According to r2SCAN+rVV10, cadmium phosphorus triselenide (C2/c) has a net moment of 0.00 μB per atom.

At the HSE06 hybrid DFT level, Ca7BeNb8F48 (P1) shows a volume of 18.9 Å³ per atom.

At the r2SCAN meta-GGA level, TiTa3Pt8 (Amm2) shows a net moment of 0.00 μB per atom.

At the HSE06 hybrid DFT level, GaTaO4 (I41md) shows a computed least direct gap of 4.05 eV.